Simulation summary

Formula	Space group	Method	Result
AgMg4Pd	P4/mmm	r2SCAN	closest Mg–Pd contact distance 2.75 Å; closest Mg–Ag contact distance 2.84 Å
Ca2Cu3Zn2	C2/m	r2SCAN	closest Cu–Zn contact distance 2.47 Å; closest Ca–Zn contact distance 2.96 Å
KLiPO3F·H2O	P21/c	r2SCAN	closest H–O contact distance 0.98 Å; closest P–O contact distance 1.51 Å; closest P–F contact distance 1.60 Å; closest Li–O contact distance 1.91 Å; closest K–F contact distance 2.72 Å
Au3BiSn	P21/c	r2SCAN	closest Au–Sn contact distance 2.73 Å; shortest Au–Au distance 2.83 Å; closest Au–Bi contact distance 2.94 Å
KSnS3	P-1	r2SCAN+rVV10	shortest S–S distance 2.09 Å; closest Sn–S contact distance 2.42 Å; closest K–S contact distance 3.19 Å
N6Na3Nb2Pa	C2/m	r2SCAN	closest Nb–N contact distance 2.08 Å; closest Pa–N contact distance 2.24 Å; closest Na–N contact distance 2.44 Å
C9H14GdN3O10	P-1	r2SCAN+rVV10	closest H–O contact distance 0.97 Å; closest H–C contact distance 1.09 Å; closest C–O contact distance 1.23 Å; closest N–C contact distance 1.33 Å; closest Gd–O contact distance 2.37 Å
BGaLa2Pd6	Pmmn	r2SCAN	closest Pd–B contact distance 2.09 Å; closest Pd–Ga contact distance 2.53 Å; closest La–Pd contact distance 2.98 Å
Ca3Mg2Sr2	Cmmm	r2SCAN	closest Ca–Mg contact distance 3.41 Å; closest Sr–Mg contact distance 3.64 Å; shortest Ca–Ca distance 3.90 Å
Nd3Te4	I-43d	r2SCAN+rVV10	closest Nd–Te contact distance 3.20 Å
Ge2NiZr2	C2/m	r2SCAN	closest Ni–Ge contact distance 2.31 Å; closest Zr–Ge contact distance 2.75 Å
ScAm(BO3)2	R-3	r2SCAN	closest B–O contact distance 1.38 Å; closest Sc–O contact distance 2.11 Å; closest Am–O contact distance 2.40 Å
Ga2Pd2Sc	Pmmn	r2SCAN	closest Pd–Ga contact distance 2.48 Å; closest Sc–Pd contact distance 2.99 Å
zirconium monoboride (ZrB)	R-3m	r2SCAN	shortest B–B distance 1.84 Å; closest Zr–B contact distance 2.52 Å
In(IO3)2(OH)·H2O	P-1	r2SCAN+rVV10	closest H–O contact distance 0.97 Å; closest I–O contact distance 1.80 Å; closest In–O contact distance 2.11 Å
AlCo2Fe2	R-3m	r2SCAN	closest Fe–Co contact distance 2.42 Å; closest Co–Al contact distance 2.47 Å
BiK2Rb4Sb	P-6m2	r2SCAN+rVV10	closest K–Bi contact distance 3.56 Å; closest K–Sb contact distance 3.56 Å; shortest Rb–Rb distance 3.71 Å; closest Rb–Sb contact distance 3.76 Å
C2Hf3In	P63/mmc	r2SCAN	closest Hf–C contact distance 2.23 Å; closest Hf–In contact distance 3.14 Å
AgCoLa	Pmma	r2SCAN	shortest Co–Co distance 2.29 Å; closest Co–Ag contact distance 2.67 Å; closest La–Co contact distance 2.96 Å
GdO6Sr2W	C2/m	r2SCAN+U	closest W–O contact distance 1.92 Å; closest Gd–O contact distance 2.26 Å; closest Sr–O contact distance 2.54 Å
B3C4Y4	P-1	r2SCAN	closest B–C contact distance 1.46 Å; closest Y–C contact distance 2.28 Å
ZnCo3F8	C222	r2SCAN+U	closest Zn–F contact distance 2.02 Å; closest Co–F contact distance 2.04 Å
CrPt8Zn2	C2/m	r2SCAN	closest Pt–Zn contact distance 2.65 Å; closest Cr–Pt contact distance 2.70 Å
Cs2In3	I4/mmm	r2SCAN	shortest In–In distance 2.86 Å; shortest Cs–Cs distance 3.75 Å; closest Cs–In contact distance 3.95 Å
Ti2NiPt2CuZn2	P-4m2	r2SCAN	closest Ti–Ni contact distance 2.61 Å; closest Ti–Pt contact distance 2.61 Å; closest Cu–Zn contact distance 2.62 Å; closest Pt–Zn contact distance 2.62 Å
Mg4NiPt15	P4/mmm	r2SCAN	closest Ni–Pt contact distance 2.72 Å; shortest Pt–Pt distance 2.72 Å; closest Mg–Pt contact distance 2.77 Å
SnHSe2	Pm	r2SCAN+rVV10	closest H–Se contact distance 1.49 Å; closest Sn–Se contact distance 2.49 Å
Cr2GeVS6	R3	r2SCAN	closest Cr–S contact distance 2.39 Å; closest Ge–S contact distance 2.40 Å; closest V–S contact distance 2.44 Å
CsCuTe	C2/m	r2SCAN+rVV10	shortest Cu–Cu distance 2.52 Å; closest Cu–Te contact distance 2.58 Å; closest Cs–Cu contact distance 3.39 Å
Cu2(HF)2(HF2)F2	C2/c	r2SCAN+U	closest H–F contact distance 1.05 Å; closest Cu–F contact distance 2.01 Å
CuFeO6Sr2	P4/mmm	r2SCAN+U	closest Fe–O contact distance 1.87 Å; closest Cu–O contact distance 1.92 Å; closest Sr–O contact distance 2.68 Å
IrLa3Pd	P-1	r2SCAN	closest La–Ir contact distance 2.75 Å; shortest Pd–Pd distance 2.88 Å